Simulation summary

| Formula | Symmetry | Theory | Result |
|---|---|---|---|
| TaNbRhPt | Pmmm | r2SCAN | mean Bader charge on tantalum atoms 1.15 e; mean Bader charge on niobium atoms 1.07 e; mean Bader charge on rhodium atoms -0.82 e; mean Bader charge on platinum atoms -1.40 e |
| hexagonal AgLa3GeSe7 | P6_3 | r²SCAN+rVV10 | mean Bader charge on silver atoms 0.15 e; mean Bader charge on lanthanum atoms 1.86 e; mean Bader charge on germanium atoms 1.04 e; mean Bader charge on selenium atoms -0.97 e |
| Na2CdPb | F-43m | r2SCAN | mean Bader charge on sodium atoms 0.78 e; mean Bader charge on cadmium atoms -0.43 e; mean Bader charge on lead atoms -1.14 e |
| triclinic Hg2CeRbI8 | P-1 | r²SCAN+U | mean Bader charge on rubidium atoms 0.86 e; mean Bader charge on cerium atoms 1.86 e; mean Bader charge on mercury atoms 0.48 e; mean Bader charge on iodine atoms -0.46 e |
| Ta2V3W6 | C2/m | r2SCAN | mean Bader charge on tantalum atoms 0.21 e; mean Bader charge on vanadium atoms 0.71 e; mean Bader charge on tungsten atoms -0.43 e |
| orthorhombic AlNi9Y2 | Cmmm | r2SCAN | mean Bader charge on yttrium atoms 1.72 e; mean Bader charge on nickel atoms -0.58 e; mean Bader charge on aluminum atoms 1.77 e |
| orthorhombic Ga4AuSe7 | Pmn2_1 | r²SCAN+rVV10 | mean Bader charge on gold atoms 0.06 e; mean Bader charge on gallium atoms 1.06 e; mean Bader charge on selenium atoms -0.61 e |
| orthorhombic BaGa2O4 (barium gallate) | Cmc2_1 | r2SCAN | mean Bader charge on barium atoms 1.64 e; mean Bader charge on gallium atoms 1.91 e; mean Bader charge on oxygen atoms -1.36 e |
| scheelite holmium orthovanadate | - | r2SCAN | mean Bader charge on holmium atoms 2.29 e; mean Bader charge on vanadium atoms 2.31 e; mean Bader charge on oxygen atoms -1.15 e |
| Ag4MgO6 | R-3m | r2SCAN | mean Bader charge on silver atoms 1.05 e; mean Bader charge on magnesium atoms 1.75 e; mean Bader charge on oxygen atoms -0.99 e |
| rhombohedral NpCe3Tl4S8 | R-3m | r²SCAN+rVV10 | mean Bader charge on thallium atoms 0.59 e; mean Bader charge on cerium atoms 1.86 e; mean Bader charge on neptunium atoms 1.89 e; mean Bader charge on sulfur atoms -1.23 e |
| tetragonal PdRhMnGe | I-4m2 | r2SCAN | mean Bader charge on manganese atoms 0.91 e; mean Bader charge on rhodium atoms -0.63 e; mean Bader charge on palladium atoms -0.51 e; mean Bader charge on germanium atoms 0.23 e |
| orthorhombic Ni3MoP2 | Pmc2_1 | r2SCAN | mean Bader charge on molybdenum atoms 0.85 e; mean Bader charge on nickel atoms 0.14 e; mean Bader charge on phosphorus atoms -0.63 e |
| SrYSb | I4/mmm | r²SCAN+rVV10 | mean Bader charge on strontium atoms 1.33 e; mean Bader charge on yttrium atoms 0.80 e; mean Bader charge on antimony atoms -2.13 e |
| triclinic BiMnO5P | P-1 | r²SCAN+U | mean Bader charge on bismuth atoms 1.98 e; mean Bader charge on manganese atoms 1.60 e; mean Bader charge on phosphorus atoms 3.86 e; mean Bader charge on oxygen atoms -1.49 e |
| monoclinic Mn3MoSc2 | C2/m | r2SCAN | mean Bader charge on scandium atoms 1.44 e; mean Bader charge on molybdenum atoms -1.13 e; mean Bader charge on manganese atoms -0.59 e |